Formula	Space group	Case	Functional	Remark	Result
S adsorbed on clean Nb(110), coverage 19.6 nm⁻²	-	surface unit cell of 0.92 nm²	rev-vdW-DF2//r2SCAN+rVV10	a rebuilt layer, which a real surface needn't reach; r2SCAN+rVV10 missed its lab check on level shifts	work function Φ 4.94 eV; work function shift with respect to the unmodified surface 0.22 eV
2H-MoS2	-	(H_i–Se_S) defect complex, 2H polytype, at the measured lattice, charge +1, C3v symmetry, local vibrational mode: the highest of 2, mainly a stretch of S-H	r2SCAN	-	proportion of the vibrational mode's kinetic energy localised on the hydrogen of the defect 0.97; modal KE fraction (S neighbour, 1.36 Å from defect H) 0.03; vibration angle of the defect's H atom with respect to the c-axis 0 deg
diamond-cubic Ge	Fd-3m	N on Ge's site next to Sb on Ge's site, in its lowest form at each charge	HSE06	-	ΔE_f (q = 0) at a hydrostatic volume change ΔV/V_0 = -1.5% -83 meV; ΔE_f (q = 0) at a hydrostatic volume change ΔV/V_0 = +1.5% 76 meV; strain-induced change in formation energy of the defect in charge state 0, most favourable orientation, (001) biaxial strain of -2% -179 meV; strain-induced change in formation energy of the defect in charge state 0, most favourable orientation, (001) biaxial strain of +2% 104 meV; E_form(ε = -1%) − E_form(ε = 0), uniaxial σ ∥ [110], q = 0, lowest-energy orientation -104 meV; E_form(ε = +1%) − E_form(ε = 0), uniaxial σ ∥ [110], q = 0, lowest-energy orientation -38 meV
a free-standing (001) film of 6 cation layers cut from polar orthorhombic (Pca21) ZrO2	-	polar axis c, with 1 × (F⁻ added on the positive face and H⁺ added on the negative face) per 27 Å² cell	one-shot HSE06 on r2SCAN+rVV10 orbitals and geometries	not checked against measurements; rough, as the bare film leaves this phase	reaction energy relative to the bare film per pair of charges added to the surfaces, with uptake of HF (negative if favorable) -0.668 eV
BN	#216	Mg_B center, charge 0, spin 1/2, about C3v symmetry, nucleus: B with 4 N at 1.53 to 1.57 Å, 1.53 Å from the atom with the most spin, mean of 3 alike	HSE06	in a test radical the isotropic part was over 25% off the all-electron value	isotropic hyperfine parameter a for ¹¹B -17.8 MHz; A_dip(¹¹B) (A∥ = A_iso + 2A_dip) 1.63 MHz
Si substituting for Hf near the a-HfO2/a-InGaZn4O7 interface	-	1.0 Å into the amorphous HfO2 from interface 1, at a site bonded to 7 O, Fermi level at the VBM of amorphous InGaZn4O7, against Si and hcp Hf	r2SCAN	one site in one model; includes a wider rearrangement of the stack; not checked against measurements	defect formation energy E_f for q = 0 2.52 eV
amorphous GaZnO_x (Ga/Zn = 1/2)	-	Zn atom (bonded to 4 O at 1.89 to 2.15 Å), defect-free, melt-quenched sample 7	HSE06 on r2SCAN geometries	such values missed their lab check; a learned potential made the glass	⁶⁷Zn quadrupolar coupling constant C_Q 27.8 MHz
gaseous HfF3(OH)	-	name: trifluoro(hydroxo)hafnium	binary-encounter-Bethe (BEB) theory on G0W0 levels//ωB97X-D3(BJ)	not checked against measurements	peak total electron-impact ionisation cross-section 9.17 Å²; electron ionization (EI) cross-section peak energy 108 eV